Calculated properties

According to r²SCAN+rVV10, the ligand transfer F* + AlCl(CH3)2 → CH3* + AlFCl(CH3), which hands CH3 to a top In atom (originally bonded to 6 F; already with 1 CH3 in place of as many F) on InF3(01-12) (1.17 nm² cell) has an interatomic C-In distance in the activated complex (bond made by the reaction) of 2.68 Å, an interatomic Al-F distance in the activated complex (bond made by the reaction) of 2.89 Å, an Al-C separation at the saddle point (bond broken in the reaction) of 1.99 Å, a F-In distance at the transition state, a bond that the reaction breaks, shorter of two of 2.07 Å, a F-In distance at the transition state, a bond that the reaction breaks, longer of two of 2.10 Å and a lower bound on the imaginary frequency of the first-order saddle point of 85 cm^-1.